Simulation summary

SrCu3Se3 (R-3) by r2SCAN => C15 -7.7 GPa
La2Ir4SnSb3 (P-4m2) by r2SCAN => shear modulus G 37.0 GPa, Young modulus 102 GPa, Poisson's ratio (μ) 0.38, density 11.7 g cm⁻³, bulk modulus of elasticity 141 GPa, universal anisotropic index 0.50